First-principles data

r²SCAN+rVV10 predicts that an isolated Mn adatom on clean β-Si3N4(0001) (unreacted with the surface) (remark: this method missed its lab check; the surface is metastable, as it has a lower form) has a binding energy against the free atom (positive if bound) of 4.49 eV.
harmonic transition-state theory on RPBE//rev-vdW-DF2 predicts that the reaction HF* → F* + H* on Al-terminated Ni2Al3(10-11) has a log10 of the forward rate constant in s⁻¹ (200 °C) of 12.1, a log10 of the forward rate constant in s⁻¹ (300 °C) of 12.1, a log10 of the forward rate constant in s⁻¹ (400 °C) of 12.1, a log10 of the backward rate constant in s⁻¹ (300 °C, per site at unit coverages) of -5.9 and a log10 of the reaction probability per collision from the gas (300 °C) of -1.2.